DFT results

hexagonal ordered InSe<sub>0.5</sub>S<sub>0.5</sub> [P-6m2] | PBE+D3 | calculated minimum vertical band gap 0.448 eV
18R-ZnS [R3m] | DFT (PBEsol) | calculated band gap E<sub>g</sub> 2.1 eV; vs measured: ZnS (β, F-43m): band gap = 3.6 eV (0 K)
rhombohedral Sc<sub>3</sub>GaO<sub>6</sub> [R3], +3% biaxial strain parallel to (11-20), zero out-of-plane strain | DFT (r2SCAN) | strain energy 24.39 meV atom⁻¹ | mean in-plane stress σ<sub>∥</sub> (positive = tensile) 11.26 GPa
orthorhombic In<sub>6</sub>P<sub>5</sub>As [C222], -2.4% biaxial strain parallel to (001) | DFT (PBE) (remark: without LO-TO splitting) | top zone-centre optical mode 325 1/cm
trigonal AlBNP [P3m1] | DFT (PBEsol) | atomic volume 11 A^3/atom
monoclinic V<sub>2</sub>TaTiC<sub>4</sub> [P2/c], +0.75% biaxial strain parallel to (100) | GFN1-xTB (tight binding) (remark: doubtful: it relaxed to a cell whose proportions differ from the given one's by over 8%) | strain energy 2.046 meV atom⁻¹ | mean in-plane stress σ<sub>∥</sub> (positive = tensile) 4.665 GPa
rhombohedral InGaO<sub>3</sub> [R-3], +2.25% [1-100]/[11-20] shear strain | DFT (PBE) (remark: doubtful) | directional harmonic mean hole mass ⟨1/m<sub>h</sub>*⟩⁻¹ 1.607 m_e
tetragonal Ni<sub>2</sub>B [I4/mcm], -1% biaxial strain parallel to (110) | DFT (PBE) | strain component in the direction normal to (110) 0.802 %